[r2SCAN+rVV10] CoCp2 adsorbed on fluorinated monoclinic HfO2(001), with 7.6 bridging F per nm², coverage 0.95 per nm², intact (remark: one of several forms of this termination; the surface is metastable, as it has a lower form): shortest bond length between an C atom of the adsorbate and an Hf atom of the surface = 2.58 Å, largest Co-C bond length change, adsorbed minus free molecule = 0.048 Å, largest C-C bond length change upon adsorption = 0.032 Å
[rev-vdW-DF2] CHCHCHCCH adsorbed on the Hf/N-terminated HfN(100) surface (remark: the program warned about an electronic state): closest C(ads)–Hf(surf) contact = 2.26 Å, maximum C-H bond length within the adsorbate = 1.11 Å, longest intra-adsorbate C-C bond length = 1.50 Å
[rev-vdW-DF2] C2H6(ads) on HfSi(210) (Si-term., b < c < a): closest C(ads)–Hf(surf) contact = 2.83 Å, maximum C-H bond length within the adsorbate = 1.12 Å, length of the C–C bond in the adsorbed state = 1.52 Å